1. cleavage of the SiF2(NH3)–F bond in gas-phase SiF3(NH3): B2GP-PLYP-D3(BJ)//ωB97X-D3(BJ) (remark: not checked against measurements) bond cleavage energy at 0 K 4.28 eV
2. bare, unpassivated amorphous InGaZnO4, O atom (bonded to C, and to Zn of the surface) of intact adsorbed W(CO)6, coverage 0.86 per nm²: PBEsol ΔSCF on r2SCAN+rVV10 geometries (remark: its lab check passed, but had no case like this; one small patch, and a learned potential made the glass; a bond of the surface opens) O 1s core-level binding energy (CLBE, from the surface's pre-adsorption vacuum level, aligned to one measured peak) 537.68 eV, O 1s relative binding energy (substrate line set to zero) 1.59 eV
3. (001)-oriented polar orthorhombic ZrO2 (space group Pca2_1) between short-circuited (111)-oriented silver electrodes, 8 cation planes thick, fcc Ag strained to fit the film, abrupt single-domain model, polarization counted from cubic fluorite, planes counted from the interface that the polarization points away from: r2SCAN+rVV10 (remark: not checked against measurements; the electrode is strained by up to 5.3%) layer-resolved density of states at EF for cation layer 7 0.0057 per eV per cation, layer-resolved density of states at EF for cation layer 8 0.090 per eV per cation
4. HCl adsorbed on Si-terminated tetragonal WSi2(112): rev-vdW-DF2 (remark: this method missed its lab check) Ead (negative = bound) -0.27 eV
5. thermal ALD of Ru on Ru(0001) from Ru(Me-amd)2(CO)2, then O3, then H2, doses: 10 Pa for 2 s then 100 Pa for 10 s then 100 Pa for 10 s, with 5 s purges, Me-amd: N,N'-dimethylacetamidinate: a mean-field microkinetic model on r2SCAN+rVV10//rev-vdW-DF2 (worse than guessing on published processes) (remark: this model missed its lab check; the model has no sink for the precursor's carbon, so any that stays limits growth; no sign that the precursor is stable) upper temperature limit of the ALD window (scanned from 50 to 400 °C) 400 °C
6. a-In2O3, In atom (bonded to 4 O; to 6 O without the defect; 3.09 Å from the defect) at an O vacancy holding two H (charge 0; as two H on metals; the missing O was bonded to 4 In; nearest metals In at 1.8 Å, In at 2.4 Å, In at 2.5 Å, In at 3.1 Å and In at 3.7 Å): DFT-r2SCAN (remark: not checked against measurements; a learned potential made the glass; with the core hole its sign may differ) initial-state In 1s core-level binding energy shift relative to the In average in the defect-free film 0.54 eV, initial-state indium 1s core-electron binding energy minus that of the same atom without the defect 0.39 eV
7. H–N bond cleavage in adsorbed NH, leaving H* and N*, on Ti5Si3(0001) with mixed Si/Ti termination: harmonic transition-state theory on RPBE//rev-vdW-DF2 (remark: its magnetic state may differ from rev-vdW-DF2's; the program warned about an electronic state) log10 k_fwd (s⁻¹) at 200 °C 3.1, log10 k_fwd (s⁻¹) at 300 °C 4.8, log10 k_fwd (s⁻¹) at 400 °C 6.0, common logarithm of the rate constant of the back reaction in s⁻¹ per site, at 300 °C and unit coverages -5.0
8. gas-phase ion-pair formation e⁻ + MgCp(SMe) → Mg(SMe)⁺ + Cp⁻ + e⁻: B2GP-PLYP-D3(BJ)//ωB97X-D3(BJ) (remark: not checked against measurements) thermodynamic threshold energy at 0 K 8.77 eV
9. monoclinic HfO2 (P21/c), clamped to the polar phase's (011) plane at +3% biaxial strain, in its own lowest orientation: DFT (LDA) (remark: not checked against measurements) total energy relative to the ferroelectric orthorhombic (Pca2_1) film -26.8 meV per formula unit
10. H interstitial within a freestanding 2H-MoSe2 monolayer: r2SCAN+rVV10 with spin–orbit coupling (remark: such values missed their lab check) (1+/0) CTL above the VBM 0.95 eV, (1+/0) CTL below the CBM 0.51 eV, Fermi-level position of the +1/0 charge-state transition, with the vacuum level as zero -4.53 eV, (0/1−) CTL above the VBM 1.69 eV, (0/1−) CTL below the CBM -0.23 eV, Fermi-level position of the 0/-1 charge-state transition, with the vacuum level as zero -3.79 eV
11. non-crystalline In–Ga–Zn oxide with [In]:[Ga]:[Zn] = 3:1:1, O atom (neighbours Ga at 1.83 Å (which has 4 O), Zn at 1.86 Å (4 O), In at 2.04 Å (5 O); 3.11 Å from the defect) at an O vacancy (charge 0; the missing O was bonded to 1 In and 3 Zn; nearest metals In at 1.2 Å, Zn at 2.0 Å, Zn at 2.4 Å, Zn at 2.8 Å and Zn at 3.3 Å): DFT-r2SCAN (remark: such values missed their lab check; a learned potential made the glass) ¹⁷O quadrupolar coupling constant C_Q 5.09 MHz, quadrupole asymmetry parameter η 0.26
12. Σ17(334)[1-10] STGB in bcc Ta: RPBE (remark: not checked against measurements; a lower structure may exist; may depend on the cell's size) W_sep 3.87 J/m²
13. a-TiO2 (4.1 OH/nm²), bis(ethylcyclopentadienyl)ruthenium adsorbed on a full inhibitor layer of ethanol (bound by EtOH + OH* → C2H5O* + H2O; 4.1 per nm²), 1.46 nm² cell: HSE06-D3(BJ)//r2SCAN+rVV10 (remark: not checked against measurements; one patch of a glass that a learned potential made) molecular E_ads, negative for exothermic adsorption -0.86 eV
14. OH/H-terminated Si(100)-(2×1) (one of each per dimer, all OH on the same side of the dimer row), C atom (in a molecule with no bond to the surface; bonded to 3 H and C) of intact adsorbed EtOH, coverage 0.85 per nm²: HSE06 ΔSCF on r2SCAN+rVV10 geometries (remark: not checked against measurements) core-level C 1s binding-energy shift (relative to C bonded to 3 H and C in gaseous EtOH) -1.23 eV
15. H_i near the a-Al2O3/a-In3GaZn2O8 interface, 3.3 Å into the amorphous In3GaZn2O8 from interface 2, bonded to 1 O at charge +1, bonded to 1 In + 1 Zn at charge -1: DFT-HSE06 (remark: one site in one model; one charge is only metastable; the glass itself may hold the carrier; this method missed its lab check; includes rebonding) ΔQ = (Σ mi ΔR_i²)^½ between charge states +1 and -1 18.2 amu^½ Å
16. gas-phase DEA channel SnH2(thf) + e⁻ → H⁻ + SnH(thf), thf: tetrahydrofuran: ωB97M-V//ωB97X-D3(BJ) (remark: not checked against measurements) thermodynamic threshold energy at 0 K 2.01 eV
17. H2* on the Ni-terminated δ-Ni2Si(100) surface (axes b < a < c): r2SCAN+rVV10//rev-vdW-DF2 (remark: the same calculation in rev-vdW-DF2 missed its lab check) Ead (negative = bound) -0.73 eV
18. Sn(NMe2)4 adsorbed on bare cubic TaN(100), distorted, coverage 0.65 per nm², intact: rev-vdW-DF2 (remark: the same calculation in r2SCAN+rVV10 missed its lab check; the thin slab distorts; the surface is metastable, as it has a lower form; at best metastable, as a reacted form is lower in r2SCAN+rVV10) energy of adsorption, negative when adsorption is favorable -3.03 eV
19. bare monoclinic WO3(001), etch step HCl(g) → Cl (on 1 W) + H (on 1 O) (HCl splitting its H-Cl bond, starting over W and O), 1.08 nm² cell: r2SCAN+rVV10 (remark: not checked against measurements) pre-reaction adsorption energy, negative for a bound state -0.64 eV, reaction energy from the separated reactants to the product -0.69 eV
20. α-alumina, nitrogen–vacancy defect pair (N_O–V_Al), charge +4, C1 symmetry, local vibrational mode: the highest of 3, mainly a stretch of O-N: DFT-r2SCAN proportion of the vibrational mode's kinetic energy localised on the nitrogen of the defect 0.63, fractional contribution to the kinetic energy of the mode from one oxygen atom located 1.20 Å from the defect nitrogen 0.35, tilt of the defect N atom's oscillation direction away from the c-axis 69 deg
21. nickel carbide in R-3c: optB88-vdW//rev-vdW-DF2 (remark: not checked against measurements) enthalpy of formation 0.06 eV per atom [lab value: Ni3C (hexagonal, R-3c): formation enthalpy 36 kJ/mol (298 K)]
22. Mo(110) (clean surface), surface Mo atom (bonded to 10 Mo, and to C and Al of the adsorbate; 0.1 Å above the adsorbate-free surface's top heavy atom) beside reacted AlEt3 (split into C4H10Al (on Mo) and C2H5 (on Mo)), coverage 0.89 per nm²: r2SCAN ΔSCF on r2SCAN+rVV10 geometries (remark: its lab check passed, but had no case like this; other products may be lower) EB(Mo 3d5/2) (EF = 0, calibrated to one experimental line) 227.80 eV, Mo 3d5/2 relative binding energy (substrate line set to zero) -0.10 eV, Mo 3d5/2 XPS shift due to initial-state effects, measured from the substrate's own peak 0.01 eV, screening component of the substrate-referenced molybdenum 3d5/2 binding-energy shift -0.11 eV
23. fcc Cu Σ13 (431)[-111] symmetric tilt GB with H at the boundary, interstitial, 3.07 solute atoms per nm²: LAK + Landauer transport (remark: the same calculation in r2SCAN missed its lab check on pure metals' clean boundaries; the solute changed the boundary's structure; may not be converged) excess specific resistance relative to the clean boundary 0.083 fΩ m², Sharvin-corrected specific resistance 0.229 fΩ m², mean electron reflection probability 20.9 %, ballistic Landauer conductance per unit area 0.9128 ×10¹⁵ S/m²
24. wurtzite Al0.75Sc0.25N with 4.17% Mg on the cation sublattice and 4.17% O on the anion sublattice, stress-free, one quasi-random Al34Sc12Mg2N46O2 cell, uniform polarization reversal through the layered hexagonal structure: r2SCAN+rVV10 (remark: this method missed its lab check; real films switch at far lower fields) intrinsic coercive field from max. dE/dP along the path, forward switching 16.4 MV/cm, intrinsic coercive field from the maximum slope of the switching path, backward 15.7 MV/cm